DFT results

r2SCAN run on CaUMo4O16 (P2/c) finished: energy separation ΔE to the next valence band = 0.00 eV